First-principles data

Q: What does PBEsol give for Zr2Nb3Mo (R-3m)?
A: The logarithmic average phonon frequency ω_log is 15.2 meV, the intrinsic London penetration depth is 56 nm, the clean-limit coherence length is 32 nm, the spread of SC gap Δ(k) over the FS is 46 % and the product λ⟨ω²⟩ of EPC constant and mean square phonon frequency is 252 meV².

Q: What does PBEsol give for ThIrSi (P63/mmc)?
A: The logarithmic average phonon frequency ω_log is 8.6 meV, the intrinsic London penetration depth is 71 nm, the clean-limit coherence length is 21 nm, the spread of SC gap Δ(k) over the FS is 50 % and the product λ⟨ω²⟩ of EPC constant and mean square phonon frequency is 211 meV².